crystal & case & method & remark & result \\
\hline
hydroxylated monoclinic HfO$_2$(-111) surface (2.3 terminal OH/nm², 2.3 bridging OH/nm²) & N atom (in C4H13N2OSn; bonded to 2 C and Sn) of the adsorbed product of the step O-Sn(NMe2)3* + H2O → O-Sn(NMe2)2(OH)* + HNMe2 (earlier: Sn(NMe2)4 binds at O-H and loses NMe2 as HNMe2), coverage = 0.76/nm2 & PBEsol ΔSCF on r²SCAN+rVV10 geometries & its lab check passed, but had no case like this; the product may have lower forms & N 1s core ionization energy (relative to the vacuum level of the surface with no adsorbate, calibrated using one experimental peak) 403.38 eV \\
amorphous HfO$_2$ on an amorphous In$_2$O$_3$ substrate & added N atom (bonded to 1 In at 2.07 Å and 3 Hf at 2.12 to 2.23 Å; 1.6 Å into the amorphous HfO2 from the interface) at an O vacancy with 2 N in place of 2 O beside it (charge +6; 1.3 Å into the amorphous In2O3 from the interface) in a stack & HSE06 ΔSCF & atoms' shifts narrowly missed their lab check; one small model of the interface; includes a wider rearrangement of the stack; an unsure alignment; atoms move off their sites & N 1s core level to amorphous In$_2$O$_3$ VBM energy separation (calibrated to one measured peak) 394.01 eV \\
amorphous Al$_2$O$_3$ surface with OH at an areal density of 7.2 nm⁻² & N atom (bonded to C and Ta; accepting an H bond from O) of intact adsorbed Ta(NtBu)(NEt2)3, coverage = 0.45/nm2 & HSE06 ΔSCF on r²SCAN+rVV10 geometries & its lab check passed, but had no case like this; one small patch, and a learned potential made the glass; the surface is metastable, as it has a lower form; at best metastable, as a reacted form is lower & N 1s core ionization energy (relative to the vacuum level of the surface with no adsorbate, calibrated using one experimental peak) 401.09 eV \\
W(110)/m-HfO$_2$(010)/W(110) MIM stack & added N atom (bonded to 3 W at 2.10 to 2.19 Å and 2 Hf at 2.13 to 2.39 Å; 1.5 Å outside the electrode's outer plane) at N on O's site (1.5 Å outside the electrode's outer plane) in a stack & r²SCAN ΔSCF & atoms' shifts narrowly missed their lab check; one small model of the interface; atoms move off their sites; the oxide's binding energies are probably too high & N 1s core-electron binding energy (CEBE) from the Fermi level, with one-line calibration to experiment 397.16 eV \\
bare 4H-polytype SiC(11-20) & N atom (bonded to 2 C, and to Si of the surface) of intact adsorbed pyridine, coverage = 0.93/nm2 & r²SCAN ΔSCF on r²SCAN+rVV10 geometries & - & N 1s core ionization energy (relative to the vacuum level of the surface with no adsorbate, calibrated using one experimental peak) 402.92 eV \\
clean Al(111) & N atom (bonded to 2 C and Zr; one of 2 alike) of intact adsorbed Zr(NMe2)4, coverage = 0.91/nm2 & RPBE ΔSCF on r²SCAN+rVV10 geometries & its lab check passed, but had no case like this; the hole is probably overscreened in this small cell; a charge-transfer final state, so the main line may lie higher & E$_B$(N 1s) (E$_F$ = 0, calibrated to one experimental line) 398.45 eV \\
(100)-oriented Si$_{0.5}$Ge$_{0.5}$ with a bare surface (tilted dimers, p(2×2) superstructure) & N atom (bonded to 2 C and Si, and to Si of the surface) of intact adsorbed SiMe3(NMe2), coverage = 0.82/nm2 & HSE06 ΔSCF on r²SCAN+rVV10 geometries & its lab check passed, but had no case like this; one random arrangement of the alloy & N 1s core ionization energy (relative to the vacuum level of the surface with no adsorbate, calibrated using one experimental peak) 405.34 eV \\
bare (0001) β-Si$_3$N$_4$ & surface N atom (bonded to 2 Si, and to C of the adsorbate; 0.3 Å below the adsorbate-free surface's top heavy atom) beside intact adsorbed C2H4, coverage = 0.67/nm2 & PBEsol ΔSCF on r²SCAN+rVV10 geometries & its lab check passed, but had no case like this; the surface is metastable, as it has a lower form & N 1s core ionization energy (relative to the vacuum level of the surface with no adsorbate, calibrated using one experimental peak) 404.16 eV; N 1s core-level shift with respect to the substrate line 1.35 eV \\
amorphous InGaZnO$_4$ surface with OH at an areal density of 6.9 nm⁻² & N atom (bonded to 3 C, and to Zn of the surface) of intact adsorbed (3-dimethylaminopropyl)dimethylindium, coverage = 0.86/nm2 & HSE06 ΔSCF on r²SCAN+rVV10 geometries & its lab check passed, but had no case like this; one small patch, and a learned potential made the glass; the surface is metastable, as it has a lower form; partly dissociated, with a bond stretched by over 18%; a bond of the surface opens & N 1s core ionization energy (relative to the vacuum level of the surface with no adsorbate, calibrated using one experimental peak) 404.93 eV \\
bare GaN(10-10) & surface N atom (bonded to 3 Ga, and to W of the adsorbate; 0.1 Å above the adsorbate-free surface's top heavy atom) beside intact adsorbed WF6, coverage 1.01 per nm² & PBEsol ΔSCF on r²SCAN+rVV10 geometries & its lab check passed, but had no case like this; partly dissociated, with a bond stretched by over 18% & N 1s core ionization energy (relative to the vacuum level of the surface with no adsorbate, calibrated using one experimental peak) 402.80 eV; N 1s core-level shift with respect to the substrate line 0.72 eV \\
bare Si(100) p(2×2) surface with tilted dimers & N atom (in C8H21N2Si; bonded to H, C and Si) of reacted SiH2(NHtBu)2 (split into C8H21N2Si (on Si) and H (on Si)), coverage = 0.42/nm2 & r²SCAN ΔSCF on r²SCAN+rVV10 geometries & its lab check passed, but had no case like this; other products may be lower & N 1s core ionization energy (relative to the vacuum level of the surface with no adsorbate, calibrated using one experimental peak) 403.85 eV \\
bare TiO$_2$ anatase (101) surface & N atom (in C2H6N; bonded to 2 C, and to Ti of the surface) of the adsorbed product of the step Ta(NMe2)5 → Ta(NMe2)4* + NMe2*, coverage = 0.86/nm2 & HSE06 ΔSCF on r²SCAN+rVV10 geometries & its lab check passed, but had no case like this; the product may have lower forms & N 1s core ionization energy (relative to the vacuum level of the surface with no adsorbate, calibrated using one experimental peak) 403.01 eV \\
a-SiO$_2$ on a-InGaZnO$_4$ (model 2) & added N atom (bonded to 1 O at 1.50 Å, 1 Si at 1.74 Å and 1 In at 2.12 Å; 1.6 Å into the amorphous SiO2 from the interface) at an O vacancy with added N (charge +1; 1.6 Å into the amorphous SiO2 from the interface) in a stack & HSE06 ΔSCF & atoms' shifts narrowly missed their lab check; one small model of the interface & N 1s core level to amorphous InGaZnO$_4$ VBM energy separation (calibrated to one measured peak) 397.02 eV \\
monoclinic HfO2(010) between TiN(001) electrodes & N atom (bonded to 6 Ti at 2.02 to 2.15 Å; 3.0 Å from the defect's centre; 2.1 Å into the electrode from the electrode's outer plane) at C on N's site (in the electrode's outer plane) in a stack & LAK ΔSCF on r²SCAN geometries & atoms' shifts narrowly missed their lab check; one small model of the interface; the stack has a lower, rebuilt form & N 1s core-electron binding energy (CEBE) from the Fermi level, with one-line calibration to experiment 397.12 eV; ΔE$_B$(N 1s) relative to the electrode-interior average without the defect 0.15 eV \\
(111) surface of TiN with a full NH overlayer where the next nitrogen layer would lie & surface N atom (bonded to 3 Ti, and to Ti of the adsorbate; level with the adsorbate-free surface's top heavy atom) beside the adsorbed product of the step N-Ti(NEtMe)3* + NH3 → N-Ti(NH2)(NEtMe)2* + HNEtMe (earlier: Ti(NEtMe)4 binds at N-H and loses NEtMe as HNEtMe), coverage = 1.08/nm2 & PBEsol ΔSCF on r²SCAN+rVV10 geometries & its lab check passed, but had no case like this; an idealized termination; the product may have lower forms & E$_B$(N 1s) (E$_F$ = 0, calibrated to one experimental line) 396.15 eV; N 1s core-level shift with respect to the substrate line -1.29 eV \\
bare AlN(10-10) & N atom (in C2H6N; bonded to 2 C, and to Al of the surface) of reacted W(NtBu)2(NMe2)2 (split into C10H24N3W (on Al and N) and C2H6N (on Al)), coverage 0.59 per nm² & r²SCAN ΔSCF on r²SCAN+rVV10 geometries & its lab check passed, but had no case like this; other products may be lower & N 1s core ionization energy (relative to the vacuum level of the surface with no adsorbate, calibrated using one experimental peak) 402.44 eV; N 1s core-level shift with respect to the substrate line 1.33 eV; initial-state contribution to the N 1s core-level shift relative to the substrate peak 0.71 eV; final-state (screening) contribution to the N 1s binding energy shift from the substrate line 0.62 eV \\